DFT results

Crystal & System & Theory & Remark & Binding energy between AbA BaB-stacked layers [meV Å⁻²] & Interlayer slip barrier from AbA BaB stacking [meV per unit cell] & Interlayer sliding barrier per unit area starting from the AbA BaB configuration [meV Å⁻²] & Interlayer sliding barrier starting from AbA CbC stacking [meV per unit cell] & Peak interlayer shear stress on sliding from AbA BaB stacking [MPa] \\
\hline
antiparallel bilayer of MoSe2 sliding from AbA BaB to AbA CbC stacking & stacking written from the bottom layer up, anion sites capitalized & r2SCAN+rVV10 & not checked against measurements & 21.65 & 24.62 & 2.607 & 4.51 & 552 \\